DFT results

In2S (space group R-3m), Cd substituting for In (3-fold site), 1 in 16 / MS0 / near-Fermi-level density of states (DOS, window half-width ≈ 0.4 eV) 0.275 states/eV per atom
V$_5$S$_8$ (space group C2/m), Ni$_{\mathrm{S}}$ (site 2 of 3), 1 in 16 / PBEsol / near-Fermi-level density of states (DOS, window half-width ≈ 0.4 eV) 0.717 states/eV per atom / spin polarization ratio near the Fermi energy 13.25 % / net spin magnetization integrated over the cell 2.535 Bohr magnetons / maximum site-projected spin moment 1.299 Bohr magnetons
LaPtSn2 (space group P21/m), K substituting for La (15-fold site), 1 in 8 / HSE06 / near-Fermi-level density of states (DOS, window half-width ≈ 0.4 eV) 0.305 states/eV per atom
TeSe (space group P212121) / OFR2 (remark: doubtful) / near-Fermi-level density of states (DOS, window half-width ≈ 0.4 eV) 0.404 states/eV per atom
FeSnPb$_2$O$_6$ (space group R3) / LDA (remark: doubtful: it relaxed to a cell whose proportions differ from the given one's by over 8%) / near-Fermi-level density of states (DOS, window half-width ≈ 0.4 eV) 0.340 states/eV per atom / spin polarization ratio near the Fermi energy -95.67 % / maximum site-projected spin moment 1.621 Bohr magnetons
Pt$_2$AgGa (space group P4/mmm), neutral V$_{\mathrm{Ga}}$, 32-atom cell / SG4 / near-Fermi-level density of states (DOS, window half-width ≈ 0.4 eV) 0.298 states/eV per atom
Y$_9$In$_3$N$_2$ (space group P-3m1) / BLYP / near-Fermi-level density of states (DOS, window half-width ≈ 0.4 eV) 0.706 states/eV per atom
CaYPd$_6$ (space group P4/mmm), neutral V$_{\mathrm{Ca}}$, 32-atom cell / r2SCAN+SOC / near-Fermi-level density of states (DOS, window half-width ≈ 0.4 eV) 0.719 states/eV per atom
Ca$_2$AgIn (space group Fm-3m) / BEEF-vdW / near-Fermi-level density of states (DOS, window half-width ≈ 0.4 eV) 0.664 states/eV per atom
BaRh$_4$Si$_4$ (space group I4/m) / PBEsol / near-Fermi-level density of states (DOS, window half-width ≈ 0.4 eV) 0.353 states/eV per atom
V$_5$Au (space group Cmmm), neutral Vac$_{\mathrm{Au}}$, 24-atom cell / HSE12s / near-Fermi-level density of states (DOS, window half-width ≈ 0.4 eV) 0.775 states/eV per atom
Ta$_4$MoS$_3$Se$_7$ (space group R3m), neutral V$_{\mathrm{Se}}$ (site 6 of 7), 45-atom cell / v2-sregTM / near-Fermi-level density of states (DOS, window half-width ≈ 0.4 eV) 0.511 states/eV per atom
Ba3Pd2Ag7 (space group R-3m) / HSE12s / near-Fermi-level density of states (DOS, window half-width ≈ 0.4 eV) 0.398 states/eV per atom
CaRuBN (space group P4/nmm), Ir substituting for Ru, 25% Ir / r²SCAN / near-Fermi-level density of states (DOS, window half-width ≈ 0.4 eV) 0.424 states/eV per atom
BiSbAs$_2$ (space group R3m), Mg$_{\mathrm{Sb}}$, 1 in 7 / HISS / near-Fermi-level density of states (DOS, window half-width ≈ 0.4 eV) 0.111 states/eV per atom
Nb$_2$CuC (space group P6$_3$/mmc), neutral V$_{\mathrm{Nb}}$, 32-atom cell / r2SCAN+D3(BJ)-ATM / near-Fermi-level density of states (DOS, window half-width ≈ 0.4 eV) 0.607 states/eV per atom
Sc$_5$Co$_2$Au (space group Fmmm) / LDA / near-Fermi-level density of states (DOS, window half-width ≈ 0.4 eV) 1.122 states/eV per atom
Nb$_6$RuAu (space group Pm-3), Ag$_{\mathrm{Au}}$, 1 in 4 / r²SCAN / near-Fermi-level density of states (DOS, window half-width ≈ 0.4 eV) 0.762 states/eV per atom
Ta$_2$W$_2$S$_7$Te (space group P1), Sc$_{\mathrm{Ta}}$ (4-fold site), 1 in 4 / r2SCAN+D3(BJ) / near-Fermi-level density of states (DOS, window half-width ≈ 0.4 eV) 0.416 states/eV per atom
Nb$_2$InC MAX phase (space group P6$_3$/mmc) / PBEsol / near-Fermi-level density of states (DOS, window half-width ≈ 0.4 eV) 0.435 states/eV per atom
CoNi$_2$Ga$_6$ (space group P-3m1), Au$_{\mathrm{Ni}}$, 1 in 8 / PBEsol / near-Fermi-level density of states (DOS, window half-width ≈ 0.4 eV) 0.516 states/eV per atom
Ti$_3$PtC$_2$ (space group P6$_3$/mmc), N$_{\mathrm{C}}$, 1 in 16 / r2SCAN+D3(BJ)+SOC / near-Fermi-level density of states (DOS, window half-width ≈ 0.4 eV) 0.507 states/eV per atom
Mg$_5$Y (space group R32), neutral V$_{\mathrm{Mg}}$ (next to 10 Mg and 2 Y), 24-atom cell / r²SCAN / near-Fermi-level density of states (DOS, window half-width ≈ 0.4 eV) 0.587 states/eV per atom
CsAgCl$_3$ (space group I4/mmm), Ba$_{\mathrm{Cs}}$, 1 in 6 / rev-vdW-DF2 / near-Fermi-level density of states (DOS, window half-width ≈ 0.4 eV) 0.266 states/eV per atom
TiNbAl$_2$ (space group P4/mmm), neutral Ti$_{\mathrm{Al}}$, 32-atom cell / r²SCAN / near-Fermi-level density of states (DOS, window half-width ≈ 0.4 eV) 0.615 states/eV per atom
Ca2MnAlO5 (space group Ima2), N substituting for O (next to 2 Al), 1 in 20 / HSE06 (remark: doubtful: the cell isn't fully relaxed) / near-Fermi-level density of states (DOS, window half-width ≈ 0.4 eV) 0.054 states/eV per atom / spin polarization ratio near the Fermi energy 100 % / net spin magnetization integrated over the cell 15 Bohr magnetons / maximum site-projected spin moment 3.515 Bohr magnetons
W$_4$MoC$_5$ (space group P-6m2), O$_{\mathrm{C}}$ (site 1 of 3), 2.86% O / r²SCAN / near-Fermi-level density of states (DOS, window half-width ≈ 0.4 eV) 0.121 states/eV per atom
Fe7Co (space group I4/mmm), Pt substituting for Fe (site 1 of 3), 1 in 28 / r²SCAN / near-Fermi-level density of states (DOS, window half-width ≈ 0.4 eV) 0.511 states/eV per atom / spin polarization ratio near the Fermi energy -40.26 % / net spin magnetization integrated over the cell 78.3 Bohr magnetons / maximum site-projected spin moment 2.795 Bohr magnetons
Hf$_2$Ti$_6$C$_5$ (space group Cm), Ta$_{\mathrm{Hf}}$ (4-fold site), 1 in 4 / vdW-DF3-opt2 / near-Fermi-level density of states (DOS, window half-width ≈ 0.4 eV) 0.474 states/eV per atom
Ba$_2$Au (space group I4/mmm), neutral V$_{\mathrm{Au}}$, 27-atom cell / PBEsol / near-Fermi-level density of states (DOS, window half-width ≈ 0.4 eV) 0.943 states/eV per atom
Zr$_5$Sn$_4$ (space group P6$_3$/mcm), Nb$_{\mathrm{Zr}}$ (7-fold site), 1 in 20 / HSE06 / near-Fermi-level density of states (DOS, window half-width ≈ 0.4 eV) 0.423 states/eV per atom
TiAl3-type TaPd$_3$, Y$_{\mathrm{Pd}}$ (site 2 of 2), 1 in 27 / HSE06 / near-Fermi-level density of states (DOS, window half-width ≈ 0.4 eV) 0.368 states/eV per atom